- dissociation of adsorbed N<sub>2</sub>H<sub>4</sub> into 2 adsorbed NH<sub>2</sub> on Ru(0001) at an O precoverage of 5.9 nm⁻², slab area 1.02 × 10⁻¹⁴ cm² per cell: r²SCAN+rVV10//rev-vdW-DF2 (remark: the same calculation in rev-vdW-DF2 missed its lab check on clean surfaces' barriers; any barrier to entering the layer is left out) energy of the transition state relative to the gas-phase reactant -1.48 eV